Compound  Space group  System  Theory  Remark  Result
BiSbSeTe2  R3m  two-dimensional crystal, layer count 2  PBEsol+D3(BJ)  doubtful  E_vac − E_CBM 4.42 eV
Al7P4As3  R3m  neutral As vacancy (site 3 of 3), 42-atom cell, chemical potentials of the pure elements  PBE+D3(BJ)  doubtful: it includes the strain energy of another functional's geometry  formation energy 4.03 eV